Simulation summary

DD-PBE0 on HSE06 geometries predicts that Lu incorporated on the Hf sublattice neighboring Y incorporated on the Hf sublattice (Lu_Hf–Y_Hf) in monoclinic hafnia (space group No. 14) (q = -1, S = 1/2, approximately C1 symmetry) (remark: this charge is never the stable one) has a N↑ − N↓ summed over all Hf atoms of -0.02 electrons, a N↑ − N↓ summed over all Lu atoms of 0.00 electrons, a N↑ − N↓ summed over all O atoms of 1.03 electrons and a N↑ − N↓ summed over all Y atoms of -0.01 electrons.